atomic H adsorbed on Mo(321) precovered with 2.4 acac per nm² (1.67 nm² cell, acac: acetylacetonate) was studied in r²SCAN+rVV10//rev-vdW-DF2 (remark: the same calculation in rev-vdW-DF2 missed its lab check on clean surfaces; the clean surface's cell may differ in width), where its adsorption energy penalty vs. the clean surface (positive = weaker binding) equals -0.01 eV. Within rev-vdW-DF2, Me-amd adsorbed on Ru(10-15) precovered with 17.7 Si per nm² (1.69 nm² cell, Me-amd: N,N'-dimethylacetamidinate) (remark: this method missed its lab check on clean surfaces; the surface itself rearranges; the layer rearranges into a lower form than its reference; the layer is metastable; the clean surface's cell may differ in width) is found to have an adsorption energy penalty vs. the clean surface (positive = weaker binding) of 0.71 eV.